formula  space group  system  theory  remark  result  experiment
ZrCu  Pm-3m  -  PET-OMat-S (machine-learned potential)  -  speed of sound (longitudinal, polycrystalline) 4.444 km/s; transverse elastic wave velocity in the polycrystal 1.791 km/s; Debye temperature from elastic constants 233.0 K  ZrCu (amorphous): transverse speed of sound 1.98 km/s (ultrasonic velocity), Debye temperature 231 K
WSiAs  P4/nmm  -  DFT (PBE)  without LO-TO splitting  top zone-centre optical mode 433 1/cm  -
AlGa₃PAs₃  R3m, #160  +2% (0001) biaxial strain, out-of-plane dimension fixed  PBE+D4  -  direction-averaged hole mass m_h (harmonic mean) 0.120 mₑ  -
Ca2ZrHfO6  P4/mmm  -  r2SCAN meta-GGA  -  effective mass of electrons 0.53 mₑ  -